r2SCAN+rVV10 gives Ca1 La2 O6 Pt1 (P21/c) a ρ_calc of 7.41 g/cm³, an energy above the lowest-energy combination of other phases of -39 meV/atom and an atomisation energy per atom of 6.22 eV atom⁻¹. RPBE gives Cd2 O7 Pt2 (Fd-3m) (compare: mixture) a V_RPBE of 12.54 A^3/atom and a RPBE enthalpy of formation ΔH_f at 0 K of -0.562 eV atom⁻¹. r2SCAN gives Ba2 Cu2 O5 (Pbam) (remark: the magnetic order is undecided) a net magnetic moment μ of 0.03 Bohr magnetons per atom. r2SCAN gives delafossite-type CuTaN2 (non-spin-polarized) a bulk modulus of 220 GPa. r2SCAN predicts that Au1 F4 Mo1 O2 (P-1) has an average volume per atom of 14.8 A^3/atom. r2SCAN+rVV10 predicts that Cl1 Cs4 Sb1 (P4/mmm) has a calculated VBM–CBM gap of 0.32 eV. r2SCAN gives Hf1 I5 Na1 (C2/m) an average volume per atom of 42.3 A^3/atom. HSE06 gives Br6 Pd1 Se2 (P-1) a calculated VBM–CBM gap of 2.18 eV.